transition-state theory on optB88-vdW//r²SCAN+rVV10 run on pristine (100) surface of TiN, MoO2Cl2 adsorbed on a full inhibitor layer of butylamine (bound by BuNH2 → C4H10N* + ½ H2; 5.6 per nm²), less one molecule per cell,, 1.78 nm² cell, gas at 10 Pa (remark: not checked against measurements; with estimated vibrations) finished: log10 of the equilibrium fractional coverage by the intact molecule, ignoring reactions (400 °C) = 0.0
transition-state theory on r²SCAN+rVV10 run on bare TiC(100), tricarbonyl(trimethylenemethane)ruthenium adsorbed on a full inhibitor layer of butanethiol (bound by BuSH → C4H9S* + H*; 2.5 per nm²), 1.21 nm² cell, gas at 10 Pa (remark: not checked against measurements; with estimated vibrations) finished: log10 of the equilibrium fractional coverage by the intact molecule, ignoring reactions (250 °C) = -8.4
transition-state theory on HSE06-D3(BJ)//r²SCAN+rVV10 run on amorphous Si3N4 with surface densities of 4.3 NH2 and 4.3 NH per nm², bis(1-dimethylamino-2-propoxo)copper adsorbed, 2.33 nm² cell, gas at 10 Pa (remark: not checked against measurements; one patch of a glass that a learned potential made; the slab has a lower form) finished: log10 of the equilibrium fractional coverage by the intact molecule, ignoring reactions (250 °C) = -1.4
transition-state theory on r²SCAN+rVV10 run on Cu(111) (clean surface), bis(2,4-dimethylpentadienyl)ruthenium adsorbed on a full inhibitor layer of butanethiol (bound by BuSH → C4H9S* + ½ H2; 6.1 per nm²), less one molecule per cell,, 1.48 nm² cell, gas at 10 Pa (remark: not checked against measurements; with estimated vibrations) finished: log10 of the equilibrium fractional coverage by the intact molecule, ignoring reactions (250 °C) = -9.9
transition-state theory on r²SCAN+rVV10 run on Mo(110) (clean surface), MoCl5 adsorbed on a full inhibitor layer of benzoic acid (bound by PhCOOH → C7H5O2* + ½ H2; 2.0 per nm²), less one molecule per cell,, 1.54 nm² cell, gas at 10 Pa (remark: not checked against measurements; the adsorbed precursor has a lower state, perhaps behind a barrier; with estimated vibrations) finished: log10 of the equilibrium fractional coverage by the intact molecule, ignoring reactions (400 °C) = 0.0
transition-state theory on r²SCAN+rVV10 run on a-SiO2 (4.1 OH/nm²), bis(hexafluoroacetylacetonato)copper adsorbed on a full inhibitor layer of (dimethylamino)trimethylsilane (bound by SiMe3(NMe2) + H* → SiC3H9* + C2H7N; 2.8 per nm²), less one molecule per cell,, 1.45 nm² cell, gas at 10 Pa (remark: not checked against measurements; one patch of a glass that a learned potential made; the slab has a lower form; with estimated vibrations) finished: log10 of the equilibrium fractional coverage by the intact molecule, ignoring reactions (250 °C) = -5.9
transition-state theory on rev-vdW-DF2//r²SCAN+rVV10 run on wurtzite CoO(0001) with 5.7 bridging OH per nm² (a model of cobalt's native oxide), carrying the product of O-H* + RuCpEt(CO)2 → O-RuEt(CO)2* + CpH, H2 adsorbed, 1.40 nm² cell, gas at 10 Pa (remark: not checked against measurements; this method nearly closes the oxide's gap) finished: log10 of the equilibrium fractional coverage by the intact molecule, ignoring reactions (250 °C) = -8.2
transition-state theory on optB88-vdW//r²SCAN+rVV10 run on (2×1)-reconstructed Si(100) with each dimer capped by one NH2 and one H (NH2 groups all on the same side of the row), HfCl4 adsorbed, 1.18 nm² cell, gas at 10 Pa (remark: not checked against measurements) finished: log10 of the equilibrium fractional coverage by the intact molecule, ignoring reactions (250 °C) = 0.0
transition-state theory on HSE06-D3(BJ)//r²SCAN+rVV10 run on hydroxylated monoclinic HfO2(-111), with 2.3 terminal OH and 2.3 bridging OH per nm², MoO2Cl2 adsorbed on a full inhibitor layer of butanethiol (bound by BuSH + OH* → C4H9S* + H2O; 3.8 per nm²), 1.31 nm² cell, gas at 10 Pa (remark: not checked against measurements; with estimated vibrations) finished: log10 of the equilibrium fractional coverage by the intact molecule, ignoring reactions (400 °C) = -3.3
transition-state theory on HSE06-D3(BJ)//r²SCAN+rVV10 run on GaN(0001) with 0.75 ML OH + 0.25 ML H2O on the surface Ga atoms, MoCl5 adsorbed, 1.05 nm² cell, gas at 10 Pa (remark: not checked against measurements; a lower, reacted state exists; includes a surface proton's move; the polar slab has an unscreened field; the slab has a lower form) finished: log10 of the equilibrium fractional coverage by the intact molecule, ignoring reactions (250 °C) = 0.0
transition-state theory on r²SCAN+rVV10 run on W(110) (clean surface), MoCl5 adsorbed on a full inhibitor layer of FC6H4NH2 (bound by FC6H4NH2 → C6H5NF* + ½ H2; 2.7 per nm²), 1.48 nm² cell, gas at 10 Pa (remark: not checked against measurements; each molecule is taken to wait as the bound ion; it binds more strongly between the inhibitors; the adsorbed precursor is ionized, so this holds only at about one per cell; with estimated vibrations) finished: log10 of the equilibrium fractional coverage by the intact molecule, ignoring reactions (400 °C) = -0.4
transition-state theory on rev-vdW-DF2//r²SCAN+rVV10 run on Ru(0001) (clean surface), H2 adsorbed on a full inhibitor layer of CF3COOH (bound by CF3COOH → C2O2F3* + ½ H2; 6.3 per nm²), 1.57 nm² cell, gas at 10 Pa (remark: r2SCAN+rVV10 missed its lab check on layers' densities and losses) finished: log10 of the equilibrium fractional coverage by the intact molecule, ignoring reactions (250 °C) = -6.5
transition-state theory on r²SCAN+rVV10 run on a-Al2O3 (7.2 OH/nm²), isopropoxodimethylaluminium adsorbed on a full inhibitor layer of (dimethylamino)trimethylsilane (bound by SiMe3(NMe2) + H* → SiC3H9* + C2H7N; 2.7 per nm²), 1.11 nm² cell, gas at 10 Pa (remark: not checked against measurements; one patch of a glass that a learned potential made; the slab has a lower form; with estimated vibrations) finished: log10 of the equilibrium fractional coverage by the intact molecule, ignoring reactions (250 °C) = -5.0
transition-state theory on optB88-vdW//r²SCAN+rVV10 run on Co(0001) (clean surface), tetraisopropoxohafnium adsorbed, 1.47 nm² cell, gas at 10 Pa (remark: not checked against measurements) finished: log10 of the equilibrium fractional coverage by the intact molecule, ignoring reactions (250 °C) = 0.0
transition-state theory on HSE06-D3(BJ)//r²SCAN+rVV10 run on Si0.5Ge0.5(100) with Si–Ge dimers each carrying OH on the Si and H on the Ge, the OH alternating sides along the row, MoOCl4 adsorbed, 1.22 nm² cell, gas at 10 Pa (remark: not checked against measurements; an electron probably moves on adsorption; one random arrangement of the alloy) finished: log10 of the equilibrium fractional coverage by the intact molecule, ignoring reactions (250 °C) = 0.0
transition-state theory on optB88-vdW//r²SCAN+rVV10 run on amorphous WO3 slab with a surface OH density of 4.1 per nm², modeling the native oxide on tungsten, tetrakis(dimethylamido)hafnium adsorbed on a full inhibitor layer of 3-hexyne (bound by hexyne + H* → C6H11*; 2.7 per nm²), less one molecule per cell,, 1.46 nm² cell, gas at 10 Pa (remark: not checked against measurements; one patch of a glass that a learned potential made; with estimated vibrations) finished: log10 of the equilibrium fractional coverage by the intact molecule, ignoring reactions (250 °C) = -3.7